[HSE06 hybrid DFT] Tl2Si2O5 (space group Fm-3m, cubic): magnetic moment = 0.0 μB per atom
[r2SCAN meta-GGA] SrAgSF (space group P4/nmm, tetragonal): density = 5.44 g/cm³, energy above competing phases = -16 meV/atom
[HSE06 hybrid DFT] Bi2Si2O7 (space group Fd-3m, cubic): computed least direct gap = 4.57 eV, computed band gap with spin-orbit coupling = 3.36 eV, density = 8.16 g/cm³, energy above competing phases = 355 meV/atom
[r2SCAN meta-GGA] HfAl4C4 (space group R-3m): formation energy = -0.4 eV per atom
[r2SCAN meta-GGA] InAl3As4 (103) surface (space group I-42m, tetragonal): surface energy = 0.9 J/m²
[r2SCAN meta-GGA] Ba4Bi2HgZnO12 (space group R-3, rhombohedral): density = 7.93 g/cm³, cohesive energy = 4.22 eV/atom, states at Fermi level = 0.125 per eV per atom
[r2SCAN meta-GGA] Ru7IrO16 (110) surface (space group Immm, orthorhombic): surface energy = 1.8 J/m²
[r2SCAN meta-GGA] Nb9Ge2Sb (10-11) surface (space group P-3c1, trigonal): work function = 3.7 eV